CoNi2Os2Pt4 in I4/mmm by r2SCAN (remark: the magnetic order is undecided) -> magnetic moment 0.55 μB/atom
ordered K$_{0.5}$Na$_{0.5}$TaO$_3$ in Fm$\bar{3}$m by r2SCAN -> magnetic moment 0.00 μB/atom
Y$_7$N$_6$F$_2$ in R$\bar{3}$m by r²SCAN+rVV10 -> magnetic moment 0.00 μB/atom
VMoC in Pnma by r2SCAN -> magnetic moment 0.00 μB/atom
NiLiF$_6$ in R$\bar{3}$ by r²SCAN+U+rVV10 -> magnetic moment 0.12 μB/atom
AlCd$_2$Cu$_3$ in P4$_1$32 by r2SCAN -> magnetic moment 0.00 μB/atom
SrSi$_4$O$_9$ in Ama2 by HSE06 -> magnetic moment 0.00 μB/atom
TaTe$_2$ in P$\bar{6}$2c by r²SCAN+rVV10 (remark: the magnetic order is undecided) -> magnetic moment 0.00 μB/atom
HgPd$_4$Sb$_{12}$ in Im$\bar{3}$ by r²SCAN+rVV10 -> magnetic moment 0.00 μB/atom
Hg$_2$Ag$_3$Sc in P$\bar{6}$2m by r2SCAN -> magnetic moment 0.00 μB/atom
Sc$_2$BaGe$_2$ in I4/mmm by r²SCAN+rVV10 -> magnetic moment 0.00 μB/atom
MgHgTe2 in P-4m2 by r²SCAN+rVV10 -> magnetic moment 0.00 μB/atom
Y3GaO6 in Cmc21 by HSE06 -> magnetic moment 0.00 μB/atom
ScAgCl$_4$ in Cmmm by r2SCAN -> magnetic moment 0.00 μB/atom
FeNi$_{12}$O$_{13}$ in R$\bar{3}$ by r²SCAN+U -> magnetic moment 0.00 μB/atom
LiSrAlN2 in P2/m by HSEsol -> magnetic moment 0.00 μB/atom
ReTl$_2$O$_5$ in P321 by r2SCAN -> magnetic moment 0.00 μB/atom
Cu2NiO4 in C2/c by r²SCAN+U+rVV10 -> magnetic moment 0.00 μB/atom
Sr2TaO4 in I4/mmm by r²SCAN+rVV10 -> magnetic moment 0.00 μB/atom
GaInI$_3$ in P2$_1$/c by r²SCAN+rVV10 -> magnetic moment 0.00 μB/atom
Pd$_{11}$YLaCa$_{11}$F$_{72}$ in P1 by r2SCAN -> magnetic moment 0.00 μB/atom
TaCo$_2$AsO$_6$ in R$\bar{3}$ by r²SCAN+U+rVV10 (remark: the magnetic order is undecided) -> magnetic moment 0.00 μB/atom
HfYN$_2$ in R$\bar{3}$m by PBEsol -> magnetic moment 0.00 μB/atom
ordered Ni$_4$Ga$_{0.5}$Al$_{0.5}$ in P4/mmm by r2SCAN -> magnetic moment 0.35 μB/atom
InCu in Pnma by r2SCAN -> magnetic moment 0.00 μB/atom
GaSbO$_4$ in I4$_1$md by r2SCAN -> magnetic moment 0.00 μB/atom
TaTi$_2$C$_2$Sb$_2$ in R$\bar{3}$m by r2SCAN -> magnetic moment 0.00 μB/atom
MoTi$_4$B$_2$HTe in I4/mcm by PBEsol -> magnetic moment 0.00 μB/atom
Pt$_2$Ti$_3$C$_2$ in P2/m by r2SCAN -> magnetic moment 0.00 μB/atom
OsRe in Pmma by r2SCAN -> magnetic moment 0.00 μB/atom
Pt$_6$Ir$_2$Mo in P$\bar{3}$1m by r2SCAN -> magnetic moment 0.00 μB/atom
Ga$_4$PtKGe$_2$ in Pmm2 by r²SCAN+rVV10 -> magnetic moment 0.00 μB/atom